Simulation summary

LDA run on Cu1 O2 Sn1 [P4mm], ultrathin sheet, 3L (remark: doubtful) finished: density of states within about 0.2 eV of the Fermi energy = 0.487 states/eV per atom
PBE run on TiVSi4 [Amm2], (010) surface, 5.2 Å film finished: density of states within about 0.2 eV of the Fermi energy = 0.711 states/eV per atom
AM05 run on nickel monosilicide, film with its surfaces parallel to the (010) planes, ~10 Å thick, outermost Ni replaced by Pd finished: density of states within about 0.2 eV of the Fermi energy = 0.314 states/eV per atom
PBE run on Mg1 Sb2 [P2₁/m] finished: density of states within about 0.2 eV of the Fermi energy = 0.323 states/eV per atom
PBE run on W2Si3Ge [Amm2] finished: density of states within about 0.2 eV of the Fermi energy = 0.128 states/eV per atom
PBEsol run on (110) Al1 Co1 Fe1 Ni1 surface [P4mm], 8.1 Å thick layer finished: density of states within about 0.2 eV of the Fermi energy = 0.585 states/eV per atom, spin polarization near EF = -31.96 %, largest on-site spin moment = 2.824 μB
LDA (VWN) run on Si1 Sn1 Te1 [P4/nmm] finished: density of states within about 0.2 eV of the Fermi energy = 0.474 states/eV per atom
PBE run on Mo [Im-3m] finished: density of states within about 0.2 eV of the Fermi energy = 0.635 states/eV per atom, avg. Fermi velocity vF = 7.806 10⁵ m/s
PBE run on TaNbGa6 [C2/m], (010) surface, 3.8 Å film finished: density of states within about 0.2 eV of the Fermi energy = 0.614 states/eV per atom
PBEsol run on (100) Fe1 Ni3 surface [I4/mmm], 3.5 Å thick layer finished: density of states within about 0.2 eV of the Fermi energy = 1.244 states/eV per atom, spin polarization near EF = -62.56 %, largest on-site spin moment = 2.926 μB
BLYP run on (010) zirconium diphosphide surface [Pnma], 3.5 Å thick layer (remark: doubtful) finished: density of states within about 0.2 eV of the Fermi energy = 0.343 states/eV per atom
PBEsol run on CoCu3 [R-3m], (11-20) surface, 7.5 Å film finished: density of states within about 0.2 eV of the Fermi energy = 0.733 states/eV per atom, spin polarization near EF = -45.25 %, largest on-site spin moment = 1.763 μB